First-principles data

At the PBE level, ordered Sn₀.₁₂₅Si₀.₃₇₅Ge₀.₅ (Cm) shows an atomic volume of 24 A^3/atom.